First-principles data

According to HSE06, Sc$_2$BiSbO$_8$ (space group Immm, orthorhombic) has a crystallographic density D$_x$ of 6.198 g/cc, an average nearest-neighbour interatomic distance of 2.012 Å, a unit cell dimension a of 6.398 Å, a b-axis lattice constant of 6.641 Å, a lattice constant c of 6.918 Å and a mean nearest-neighbour (NN) distance of bismuth for a coordination number of 6 of 2.091 Å.
According to r²SCAN, Cu4ZnCdGe2S4Te4 (space group P1) has an electron effective mass m* of 0.10 mₑ.
At the PET-MAD-S 1.6 (machine-learned potential) level, a neutral Rh-on-Pd antisite (next to 10 Pd and 2 Rh) in RhPd8 (space group I4/mmm) (27-atom cell, Rh-rich) shows a formation energy E$_f$ of 0.11 eV.
At the EV93 level, a neutral vacant calcium site (Va$_{Ca}$) in Ca$_2$Ni$_4$ZnP$_3$ (space group P$\bar{4}$m2, tetragonal) (30-atom cell) shows an average DOS within approximately ±0.4 eV of the Fermi level of 0.548 states/eV per atom.
At the PBEsol level, a ruthenium substitutional on titanium (Ru$_{Ti}$) in MAX-phase Ti$_2$GaC (1 in 16) shows an average DOS within approximately ±0.4 eV of the Fermi level of 0.435 states/eV per atom.
According to r2SCAN+D3(BJ)-ATM, a neutral oxygen interstitial defect (O$_{i}$) in Mg$_7$Au (space group Fm$\bar{3}$m, cubic) (64-atom cell) (remark: doubtful) has an average DOS within approximately ±0.4 eV of the Fermi level of 0.418 states/eV per atom.
At the LDA level, a chlorine substitutional on oxygen (Cl$_{O}$) (next to 2 Cu) in Ca$_2$CuO$_3$ (space group Immm, orthorhombic) (1 in 15) shows an average DOS within approximately ±0.4 eV of the Fermi level of 0.160 states/eV per atom.
According to PBEsol, Li$_6$LaCeBi$_4$ (space group C2/m, monoclinic) has a computed VBM–CBM gap of 0.00 eV.
At the PBEsol level, Nb$_4$V$_2$C$_3$ (space group P31m, trigonal) (remark: without LO-TO splitting) shows a top zone-centre optical mode of 701 cm^-1.
According to HISS, NaLiZnO$_2$ (space group C2/m, monoclinic) (remark: doubtful) has a hole eff. mass (directional harmonic avg.) of 1.148 mₑ.
At the HSEsol level, Sc$_3$PtGa$_5$(10$\bar{1}$0) (space group P$\bar{6}$2m, hexagonal) (11.4 Å film) shows an electron work function of 3.88 eV.
According to HSE06, EuAl$_2$Ge$_2$(11$\bar{2}$0) (space group P$\bar{3}$m1, trigonal) (8.4 Å film) (remark: doubtful) has a computed VBM–CBM gap of 0.27 eV.
According to PET-OMat-S (machine-learned potential), GaAlS$_3$(0 1 0) (space group Pnma, orthorhombic) (7.1 Å film) has a γ$_{surf}$ of 0.35 J m-2.
At the PET-OMat-S (machine-learned potential) level, VMo(3 1 1) (space group Fd$\bar{3}$m, cubic) (11.0 Å film) shows a γ$_{surf}$ of 3.00 J m-2.
According to r²SCAN, a sulfur substitutional on oxygen (S$_{O}$) in Nb$_2$O$_2$F$_3$ (space group C2/c, monoclinic) (1 in 8) has a unit cell dimension a of 13.09 Å, a b-axis lattice constant of 5.289 Å, a lattice constant c of 5.774 Å, an average nearest-neighbor distance at the 3-coordinate dopant site of 2.298 Å and a relative variation of the volume per atom of 4.473 %.
According to r2SCAN+D4, Cd$_2$ZnSSe$_2$(11$\bar{2}$0) (space group P3m1, trigonal) (4.1 Å film) has an electron affinity (EA) of 3.58 eV.